Simulation summary

AlInO₆ScY in R3 by PBEsol => Voigt–Reuss–Hill shear modulus 80.32 GPa, Hill Young's modulus EH 207.7 GPa, elastic stiffness c11 321.4 GPa, elastic stiffness c12 160.7 GPa, elastic stiffness c13 94.99 GPa, elastic stiffness c33 216.1 GPa
Eu₃In₄Ni₄ in I-43m by PBEsol => formation energy per atom -0.4 eV per atom